Calculated properties

1. surface-hydroxylated m-HfO2(-111) (2.3 OH_t and 2.3 OH_br per nm²), surface Hf atom (bonded to 6 O, and to S of the adsorbate; 1.8 Å below the adsorbate-free surface's top heavy atom) beside intact adsorbed PhSH, coverage 0.76 per nm²: r²SCAN ΔSCF on r²SCAN+rVV10 geometries (remark: its lab check passed, but had no case like this; less sure for a transition metal in a compound) Hf 4f7/2 relative binding energy (substrate line set to zero) 0.04 eV, Hf 4f7/2 core-level shift excluding final-state screening, relative to the same line of the substrate 0.07 eV, final-state term of ΔEB(Hf 4f7/2) relative to the substrate peak -0.03 eV